Calculated properties

yttrium scandium aluminum nitride (YScAl₂N₄) (#10), ε_biax = +1.2% in the (001) plane | PET-MAD-S 1.6 (machine-learned potential) | energy difference ΔE with respect to the unstrained lattice: 4.906 meV per atom | direction-averaged in-plane stress σip (positive for tension): 5.974 GPa
potassium phosphide (KP₃) (#140), in the RbP₃ lattice | PBEsol | frequency of the lowest Γ-point optical mode (negative values denote imaginary frequencies): 28.38 cm^-1
hcp Fe (#194) | vdW-DF3-opt1 (remark: without LO-TO splitting) | highest phonon wavenumber at q = 0 (without LO–TO splitting): 342 cm^-1
Ta-Pd-Pt compound Ta₄Pd₃Pt₃ (#65) | PBEsol | bulk elastic modulus: 238 GPa
TiMo2TaSi4 (Pmm2), -3% uniaxial strain along [010] | HISS | mean atomic volume: 14 Å³/atom
ScIn3 (I4/mmm), on the lattice of YIn3 | PBEsol | average DOS within approximately ±0.2 eV of the Fermi level: 0.603 states/eV per atom | average vF: 6.506 10⁵ m/s | ħω_p (directional average): 5.588 eV | in-plane Drude plasma frequency: 5.459 eV | ħω_p,c: 5.838 eV | (ρλ)_avg over directions: 11.24 10⁻¹⁶ Ω m²
Rh-Ni-Ag compound RhNi₂Ag₃ (#123) | r²SCAN+rVV10 | mean atomic volume: 14 Å³/atom
technetium nickel palladium selenide (TcNiPdSe₆) (#149) | LDA (remark: doubtful: it includes the strain energy of another functional's geometry) | ΔHf: -0.2 eV/atom